DFT results

compound & symmetry & case & experimental value & functional & remark & highest phonon wavenumber at q = 0 (without LO–TO splitting) [1/cm] \\
\hline
SrZrAs$_{2}$O$_{8}$ & C2/m & - & - & DFT (r2SCAN) & without LO-TO splitting & 948 \\
half-Heusler MgCuSb & - & in the MgRhSb lattice & - & hybrid DFT (HSE06) & without LO-TO splitting & 211 \\
Na$_{2}$HgSiS$_{2}$Se$_{2}$ & Fmm2 & - & - & PET-OMAD-S (machine-learned potential) & without LO-TO splitting & 488 \\
MgHfAu$_{2}$ & Fm$\bar{3}$m & in the MgHfPd$_{2}$ lattice & - & DFT (r2SCAN) & without LO-TO splitting & 275 \\
BaPt3 & R-3m & -1.5% uniaxial strain along [11-20] & - & DFT (PBEsol) & without LO-TO splitting & 183 \\
Zn$_{4}$SnSe$_{5}$ & I4/mmm & in the Cd$_{4}$SnSe$_{5}$ lattice & - & MACE-MPA-0 (machine-learned potential) & without LO-TO splitting & 154 \\
BC8 Si & - & uniaxial [001] strain of +3% & unstrained Si (Fd-3m): highest zone-centre phonon 520 cm⁻¹ (Raman scattering) & modified Tersoff (force field) & without LO-TO splitting & 524 \\
ordered Cs$_{1.5}$K$_{0.5}$Mo$_{0.5}$W$_{0.5}$O$_{4}$ & P3m1 & - & - & DFT (PBEsol) & without LO-TO splitting & 929 \\
MgTiRuIr & F$\bar{4}$3m & +1% equibiaxial strain in (111) & - & hybrid DFT (HSE06) & without LO-TO splitting & 356 \\
Zn$_{7}$S$_{3}$Te$_{4}$ & Imm2 & under +4.5% shear between [001] and [100] & - & PET-OMat-S (machine-learned potential) & without LO-TO splitting & 306 \\
Ga$_{2}$NAs & R3m & - & - & PET-OMAD-S (machine-learned potential) & without LO-TO splitting & 544 \\
K$_{2}$NbF$_{4}$ & I4/mmm & - & - & PET-MAD-S 1.6 (machine-learned potential) & without LO-TO splitting & 545 \\
IrPd3Cu4 & P4/mmm & - & - & DFT (PBEsol) & without LO-TO splitting & 246 \\
Ge$_{9}$C & R3m & - & - & DFT (r2SCAN) & without LO-TO splitting & 636 \\
ZrPd2Cu & I4/mmm & - & - & hybrid DFT (HSE06) & without LO-TO splitting & 197 \\
Cs$_{2}$SrZnI$_{2}$Br$_{4}$ & I4/mmm & - & - & vdW-DF-cx & without LO-TO splitting & 177 \\